We ran r2SCAN on r2SCAN+rVV10 geometries on an unsupported 8-cation-layer (011) slab cleaved from ferroelectric o-HfO2 (Pca21) (polar axis: c, substitution: 3 O → 2 N, substitutions per face per cell: 1, cell area: 37 Å²) (remark: not checked against measurements; includes the effect of the field from its faces' net charge; the bare film is only metastable) and found that its substitution energy relative to the bare film per 3 O replaced with 2 N, with NH3 as reactant and H2O as product (negative if favourable) is 4.129 eV.
We ran PBEsol on r2SCAN+rVV10 geometries on a free-standing (100) film of 6 cation layers cut from polar orthorhombic (Pca21) Hf0.5Zr0.5O2 (polar axis c, Hf and Zr in alternate planes, with 1 × (O added as a peroxide) on each face per 26 Å² cell) (remark: not checked against measurements; the bare film is only metastable) and found that its chemisorption energy per O from O2 as a peroxo species on the bare film (negative when favoured) is -0.081 eV.
We ran r2SCAN on r2SCAN+rVV10 geometries on an unsupported 6-cation-layer (001) slab cleaved from ferroelectric o-ZrO2 (Pca21) (polar axis ∥ c, 1×2 cell (53 Å²), F⁻ added on the (+) face and O→F substitution on the (−) face, 1 each per cell) (remark: not checked against measurements; includes the effect of the field from its faces' net charge; rough, as the bare film leaves this phase) and found that its formation energy per surface charge pair from the bare film and HF, with H2O as byproduct (negative values are favorable) is -0.634 eV.